Calculated properties

[r2SCAN] Sr2Cu3InSn4 (C222), Y substituting for Sr, 1 in 6: lattice constant a = 6.310 Å, lattice constant b = 6.321 Å, c = 11.62 Å, average bond length at the dopant site (16 nearest neighbors) = 3.509 Å, change in average atomic volume = -1.431 %
[PBEsol] Ba2RuFeO6 (Fm-3m), F substituting for O, 1 in 24 (remark: not the ground state; doubtful): lattice constant a = 7.956 Å, average bond length at the dopant site (2 nearest neighbors) = 2.143 Å, change in average atomic volume = 0.708 %
[r2SCAN+rVV10] Ta2WMoO11 (#160), Zr incorporated on the Ta sublattice (site 2 of 2), 1 in 4: lattice constant a = 5.682 Å, c = 25.17 Å, average bond length at the dopant site (6 nearest neighbors) = 2.066 Å, change in average atomic volume = 2.345 %
[r2SCAN] wolframite-type gallium tantalate, Fe incorporated on the Ga sublattice, 1 in 4: lattice constant a = 4.607 Å, lattice constant b = 5.587 Å, c = 4.975 Å, average bond length at the dopant site (6 nearest neighbors) = 2.018 Å, change in average atomic volume = 0.677 %
[r2SCAN] LaAu5 (#191), Ta incorporated on the La sublattice, 1 in 6: lattice constant a = 5.558 Å, c = 4.661 Å, average bond length at the dopant site (6 nearest neighbors) = 2.861 Å, change in average atomic volume = -1.498 %
[r2SCAN] HfZr7N8 (#187), O incorporated on the N sublattice (site 1 of 4), 4.17% O: lattice constant a = 3.179 Å, c = 21.94 Å, average bond length at the dopant site (6 nearest neighbors) = 2.326 Å, change in average atomic volume = 0.019 %
[r2SCAN] Co2AlGe (Fm-3m): lattice constant a = 5.686 Å
[r2SCAN] LiCoSO4F (#2), Fe incorporated on the Co sublattice (site 1 of 2), 1 in 4: lattice constant a = 5.176 Å, lattice constant b = 5.409 Å, c = 7.198 Å, average bond length at the dopant site (6 nearest neighbors) = 2.090 Å, change in average atomic volume = 0.660 %